First-principles data

monoclinic MgTiI₄ (P2/m, no. 10) | r²SCAN+U+rVV10 | hole density of states mass: 5.5 m_e | effective density of valence states at 300 K: 3.2e+20 per cm³ | distance to the next valence band of its spin: 0.07 eV
monoclinic GdDyBr₆ (C2, no. 5) | r²SCAN+rVV10 | hole density of states mass: 1.4 m_e | effective density of valence states at 300 K: 4.1e+19 per cm³ | distance to the next valence band of its spin: 0.14 eV | distance to the valence top of the other spin: 0.10 eV
monoclinic TlF₅ (Cm, no. 8) | r²SCAN+rVV10 | hole density of states mass: 17 m_e | effective density of valence states at 300 K: 1.8e+21 per cm³ | distance to the next valence band: 0.04 eV
triclinic OsHBrCl₆ (P1, no. 1) | r²SCAN+rVV10 | hole density of states mass: 6.2 m_e | effective density of valence states at 300 K: 3.8e+20 per cm³ | distance to the next valence band of its spin: 0.32 eV
monoclinic NiMn₅Cl₁₂ (C2/m, no. 12) | r²SCAN+U+rVV10 | hole density of states mass: 3.7 m_e | effective density of valence states at 300 K: 1.8e+20 per cm³ | distance to the next valence band of its spin: 0.00 eV | distance to the valence top of the other spin: 0.28 eV
triclinic YPTeS₃ (P1̄, no. 2) | r²SCAN+rVV10 | hole density of states mass: 3.7 m_e | effective density of valence states at 300 K: 1.8e+20 per cm³ | distance to the next valence band: 0.69 eV
monoclinic MnV₂Br₆ (C2/m, no. 12) | r²SCAN+U+rVV10 | hole density of states mass: 4.9 m_e | effective density of valence states at 300 K: 2.7e+20 per cm³ | distance to the next valence band of its spin: 0.04 eV
NiPS3 (C2/m) | r²SCAN+rVV10 | hole density of states mass: 3.6 m_e | effective density of valence states at 300 K: 1.7e+20 per cm³ | distance to the next valence band of its spin: 0.00 eV
orthorhombic Bi₂Se₃ (Pnma, no. 62) | r²SCAN+rVV10 | hole density of states mass: 2.8 m_e | effective density of valence states at 300 K: 1.2e+20 per cm³ | distance to the next valence band: 0.00 eV
monoclinic HfTeS₄ (P2/m, no. 10) | r²SCAN+rVV10 | hole density of states mass: 0.69 m_e | effective density of valence states at 300 K: 1.4e+19 per cm³ | distance to the next valence band: 0.63 eV
monoclinic GaAl₂SnSe₆ (C2/c, no. 15) | r²SCAN+rVV10 | hole density of states mass: 3.0 m_e | effective density of valence states at 300 K: 1.3e+20 per cm³ | distance to the next valence band of its spin: 0.01 eV
monoclinic KN₂SO₂F₅ (P2₁/m, no. 11) | r²SCAN+rVV10 | hole density of states mass: 17 m_e | effective density of valence states at 300 K: 1.8e+21 per cm³ | distance to the next valence band: 0.00 eV